Within MACE-MPA-0 (machine-learned potential), the (010) surface of FeAsS (space group P21/c) (14.0 Å film) is found to have a γ_surf of 1.06 J m⁻².
The (001) surface of tetragonal FeNi₂ (space group No. 139) (21.2 Å thick layer) was studied in MEAM (force field), where its γ_surf equals 2.09 J m⁻².
The (100) surface of tetragonal Si₃C₂Ge (space group No. 119) (8.2 Å thick layer) was studied in SevenNet-l3i5 (machine-learned potential), where its γ_surf equals 1.30 J m⁻².
The (010) surface of GeSi2N4 (space group P21/m) (7.4 Å film) was studied in PET-MAD-S 1.6 (machine-learned potential), where its γ_surf equals 2.74 J m⁻².
The (10-10) surface of Fe2P-type Pt2Ge (space group P-62m) (11.8 Å film) was studied in GGA-PBE, where its γ_surf equals 1.24 J m⁻².
The (100) surface of orthorhombic VTiGe₂ (space group No. 71) (7.1 Å thick layer) was studied in GGA-PBEsol (remark: doubtful: it includes the strain energy of another functional's geometry), where its γ_surf equals 2.01 J m⁻².
Within GGA-PBEsol, the (11-20) surface of trigonal Y₃Si₂I (space group No. 164) (4.1 Å thick layer) is found to have a γ_surf of 1.09 J m⁻².
The (11-20) surface of MgZnO2 (space group R-3m) (9.1 Å film) was studied in CHGNet 0.3.0+D3(BJ) (machine-learned potential), where its γ_surf equals 1.91 J m⁻².
Within MACE-MPA-0 (machine-learned potential), the (110) surface of ZrTi2N3 (space group I4/mmm) (4.4 Å film) is found to have a γ_surf of 1.39 J m⁻².
Within SevenNet-l3i5 (machine-learned potential), the (010) surface of orthorhombic TiMo (space group No. 65) (13.9 Å thick layer) is found to have a γ_surf of 1.85 J m⁻².
The (100) surface of tetragonal GaSb (space group No. 119) (8.3 Å thick layer) was studied in GGA-PBEsol (remark: doubtful: it includes the strain energy of another functional's geometry), where its γ_surf equals 0.50 J m⁻².
The (11-20) surface of alpha-NaFeO2-type KBiS₂ (8.2 Å thick layer) was studied in r²SCAN, where its γ_surf equals 0.32 J m⁻².
Within SevenNet-l3i5 (machine-learned potential), the (010) surface of příbramite (CuSbSe₂) (10.1 Å thick layer) is found to have a γ_surf of 0.18 J m⁻².
The (100) surface of orthorhombic PtGeSe (space group No. 29) (6.0 Å thick layer) was studied in PET-MAD-S 1.6 (machine-learned potential), where its γ_surf equals 0.65 J m⁻².
The (010) surface of MnP-type PdSi (space group Pnma) (6.9 Å film) was studied in rev-vdW-DF2 (remark: doubtful: it includes the strain energy of another functional's geometry), where its γ_surf equals 1.66 J m⁻².
The (001) surface of clinopyroxene MgGeO₃ (space group No. 15) (10.3 Å thick layer) was studied in MACE-MPA-0 (machine-learned potential), where its γ_surf equals 1.16 J m⁻².